Computed values

solid Zn4(C5H9O2)4(Et)4 (C5H9O2 has SMILES [O-]CC1CCCO1), molecular crystal, space group I41/a, Z = 2 in the primitive cell / rev-vdW-DF2 (remark: this method missed its lab check on differences between like compounds; melting and decomposition are ignored; this method overstates metal-organics' vapor pressures, on average over tenfold; this functional's sublimation energies depend on the pseudopotentials) / log₁₀(P_sat/Pa) at 25 °C: -6.5 / log₁₀(P_sat/Pa) at 175 °C: 1.0 / log₁₀(P_sat/Pa) at 225 °C: 2.5 / log₁₀(P_sat/Pa) at 275 °C: 3.7 / temperature at which the vapour pressure of the solid reaches 1 Torr: 486 K
solid Ti(C4H12AsClN2)(NMe2)Cl3 (C4H12AsClN2 has SMILES CN(C)[As](Cl)N(C)C), molecular crystal, space group P21/c, Z = 4 in the primitive cell / rev-vdW-DF2 (remark: this method missed its lab check on differences between like compounds; melting and decomposition are ignored; this method overstates metal-organics' vapor pressures, on average over tenfold; this functional's sublimation energies depend on the pseudopotentials) / log₁₀(P_sat/Pa) at 25 °C: -5.5 / log₁₀(P_sat/Pa) at 125 °C: 0.1 / log₁₀(P_sat/Pa) at 175 °C: 1.9 / log₁₀(P_sat/Pa) at 225 °C: 3.3 / temperature at which the vapour pressure of the solid reaches 1 Torr: 456 K
solid Mo(C5H5)(allyl)(CO)2, ordered P21/c representation of a disordered molecular crystal, 8-formula-unit primitive cell, hypothetically packed as in the analogous Cr compound / r2SCAN+rVV10//rev-vdW-DF2 (remark: the same calculation in rev-vdW-DF2 missed its lab check on differences between like compounds; melting and decomposition are ignored) / log₁₀(P_sat/Pa) at 25 °C: -1.0 / log₁₀(P_sat/Pa) at 75 °C: 1.4 / log₁₀(P_sat/Pa) at 125 °C: 3.1 / temperature at which the vapour pressure of the solid reaches 1 Torr: 368 K
solid Cd2(C7H14NS2)4 (C7H14NS2 has SMILES CC(C)N(C(=S)[S-])C(C)C), molecular crystal, space group P21/c, Z = 2 in the primitive cell / r2SCAN+rVV10//rev-vdW-DF2 (remark: the same calculation in rev-vdW-DF2 missed its lab check on differences between like compounds; melting and decomposition are ignored) / log₁₀(P_sat/Pa) at 25 °C: -13.4 / log₁₀(P_sat/Pa) at 225 °C: -0.5 / log₁₀(P_sat/Pa) at 275 °C: 1.3 / log₁₀(P_sat/Pa) at 325 °C: 2.7 / temperature at which the vapour pressure of the solid reaches 1 Torr: 577 K
solid Fe(C6H4N)(C5H5) (C6H4N has SMILES [N-]=C=C1C=CC=C1), crystallizing as discrete molecules in P212121, with Z = 4 for the primitive cell / r2SCAN+rVV10//rev-vdW-DF2 (remark: the same calculation in rev-vdW-DF2 missed its lab check on differences between like compounds; melting and decomposition are ignored) / log₁₀(P_sat/Pa) at 25 °C: -2.1 / log₁₀(P_sat/Pa) at 50 °C: -0.8 / log₁₀(P_sat/Pa) at 100 °C: 1.4 / log₁₀(P_sat/Pa) at 150 °C: 3.0 / temperature at which the vapour pressure of the solid reaches 1 Torr: 394 K
solid Re(C5HMe4)O3 (C5HMe4 has SMILES Cc1c(C)c(C)[cH-]c1C), molecular crystal, space group P21/c / rev-vdW-DF2 (remark: this method missed its lab check on differences between like compounds; melting and decomposition are ignored; this method overstates metal-organics' vapor pressures, on average over tenfold; this functional's sublimation energies depend on the pseudopotentials) / log₁₀(P_sat/Pa) at 25 °C: -4.6 / log₁₀(P_sat/Pa) at 125 °C: 0.7 / log₁₀(P_sat/Pa) at 175 °C: 2.4 / log₁₀(P_sat/Pa) at 225 °C: 3.8 / temperature at which the vapour pressure of the solid reaches 1 Torr: 439 K
solid Mo(C4H7)(C5H5)(CO)2 (C4H7 has SMILES C=C([CH2-])C), P21/c molecular solid, 4 f.u. in each primitive cell, hypothetical packing borrowed from the analogous chromium compound / r2SCAN-D4//rev-vdW-DF2 (remark: the same calculation in rev-vdW-DF2 missed its lab check on differences between like compounds; melting and decomposition are ignored; this method overstates metal-organics' vapor pressures, on average over tenfold) / log₁₀(P_sat/Pa) at 25 °C: 0.3 / log₁₀(P_sat/Pa) at 50 °C: 1.5 / log₁₀(P_sat/Pa) at 100 °C: 3.4 / log₁₀(P_sat/Pa) at 150 °C: 4.8 / temperature at which the vapour pressure of the solid reaches 1 Torr: 338 K
solid Cr(C6H6FN)(CO)3 (C6H6FN has SMILES Nc1ccc(F)cc1), crystalline molecular solid, Pnma symmetry, primitive-cell Z = 4 / r2SCAN-D4//rev-vdW-DF2 (remark: the same calculation in rev-vdW-DF2 missed its lab check on differences between like compounds; melting and decomposition are ignored; this method overstates metal-organics' vapor pressures, on average over tenfold; a very soft mode may overstate the entropy and pressure) / log₁₀(P_sat/Pa) at 25 °C: -4.3 / log₁₀(P_sat/Pa) at 100 °C: -0.1 / log₁₀(P_sat/Pa) at 150 °C: 1.9 / log₁₀(P_sat/Pa) at 200 °C: 3.4 / temperature at which the vapour pressure of the solid reaches 1 Torr: 430 K
solid Mg2(dmamp)2(acac)2, molecular crystal, space group P-1, 1 formula unit per primitive cell / r2SCAN+rVV10//rev-vdW-DF2 (remark: the same calculation in rev-vdW-DF2 missed its lab check on differences between like compounds; melting and decomposition are ignored) / log₁₀(P_sat/Pa) at 100 °C: -1.3
solid CB4F6O (SMILES [O+]#C[B-](B(F)F)(B(F)F)B(F)F), molecular crystal, space group P21/c, Z = 8 in the primitive cell / r2SCAN+rVV10//rev-vdW-DF2 (remark: the same calculation in rev-vdW-DF2 missed its lab check on differences between like compounds; melting and decomposition are ignored) / log₁₀(P_sat/Pa) at -75 °C: -6.1 / log₁₀(P_sat/Pa) at -25 °C: -1.6 / log₁₀(P_sat/Pa) at 25 °C: 1.4 / temperature at which the vapour pressure of the solid reaches 1 Torr: 315 K
solid C4HF10Sb (SMILES FC(F)(F)[C](F)(F)[SbH][C](F)(F)C(F)(F)F), molecular crystal, SG P21/c, 4 f.u./primitive cell, disordered structure treated as ordered / r2SCAN-D4//rev-vdW-DF2 (remark: the same calculation in rev-vdW-DF2 missed its lab check on differences between like compounds; melting and decomposition are ignored) / log₁₀(P_sat/Pa) at -100 °C: -1.5 / log₁₀(P_sat/Pa) at -50 °C: 2.4 / log₁₀(P_sat/Pa) at 0 °C: 4.8 / log₁₀(P_sat/Pa) at 25 °C: 5.7 / temperature at which the vapour pressure of the solid reaches 1 Torr: 219 K
solid C3H9B3Cl9N3Si3 (SMILES Cl[Si](Cl)(Cl)CB1NB(C[Si](Cl)(Cl)Cl)NB(C[Si](Cl)(Cl)Cl)N1), molecular crystal, space group R3c, 2 formula units per primitive cell / r2SCAN-D4//rev-vdW-DF2 (remark: the same calculation in rev-vdW-DF2 missed its lab check on differences between like compounds; melting and decomposition are ignored) / log₁₀(P_sat/Pa) at 25 °C: -4.8 / log₁₀(P_sat/Pa) at 150 °C: 2.0 / log₁₀(P_sat/Pa) at 200 °C: 3.8 / log₁₀(P_sat/Pa) at 250 °C: 5.1 / temperature at which the vapour pressure of the solid reaches 1 Torr: 425 K
solid In2(C8H18As)2(Et)4 (C8H18As has SMILES CC(C)(C)[As-]C(C)(C)C), molecular crystal, space group P2/c, Z = 2 in the primitive cell / r2SCAN+rVV10//rev-vdW-DF2 (remark: the same calculation in rev-vdW-DF2 missed its lab check on differences between like compounds; melting and decomposition are ignored) / log₁₀(P_sat/Pa) at 25 °C: -9.1 / log₁₀(P_sat/Pa) at 150 °C: -0.9 / log₁₀(P_sat/Pa) at 200 °C: 1.1 / log₁₀(P_sat/Pa) at 250 °C: 2.8 / temperature at which the vapour pressure of the solid reaches 1 Torr: 502 K
CdBr2 (solid), layered structure, space group R-3m, 1 formula unit per primitive cell / rev-vdW-DF2 (remark: this method missed its lab check on differences between like compounds; melting and decomposition are ignored; the volume may be wrong, to judge by measurements; this functional's sublimation energies depend on the pseudopotentials) / log₁₀(P_sat/Pa) at 25 °C: -12.4 / log₁₀(P_sat/Pa) at 350 °C: 1.1 / log₁₀(P_sat/Pa) at 400 °C: 2.0 / log₁₀(P_sat/Pa) at 450 °C: 2.8 / temperature at which the vapour pressure of the solid reaches 1 Torr: 681 K
solid Ti(C9H27Si4)(NMe2)3 (C9H27Si4 has SMILES C[Si](C)(C)[Si-]([Si](C)(C)C)[Si](C)(C)C), molecular crystal, space group R3c, 2 formula units per primitive cell, hypothetical packing copied from the Hf analogue / PBE0-D4//rev-vdW-DF2 (remark: the same calculation in rev-vdW-DF2 missed its lab check on differences between like compounds; melting and decomposition are ignored; this method overstates metal-organics' vapor pressures, on average over tenfold) / log₁₀(P_sat/Pa) at 25 °C: -1.6 / log₁₀(P_sat/Pa) at 150 °C: 3.9 / log₁₀(P_sat/Pa) at 200 °C: 5.3 / log₁₀(P_sat/Pa) at 250 °C: 6.4 / temperature at which the vapour pressure of the solid reaches 1 Torr: 372 K
solid Fe(C5F5)(C5H5) (C5F5 has SMILES Fc1c(F)c(F)[c-](F)c1F), molecular crystal, space group P21/m, Z = 2 in the primitive cell / r2SCAN-D4//rev-vdW-DF2 (remark: the same calculation in rev-vdW-DF2 missed its lab check on differences between like compounds; melting and decomposition are ignored; this method overstates metal-organics' vapor pressures, on average over tenfold) / log₁₀(P_sat/Pa) at 0 °C: 1.1 / log₁₀(P_sat/Pa) at 25 °C: 2.3 / log₁₀(P_sat/Pa) at 50 °C: 3.2 / log₁₀(P_sat/Pa) at 100 °C: 4.7 / temperature at which the vapour pressure of the solid reaches 1 Torr: 295 K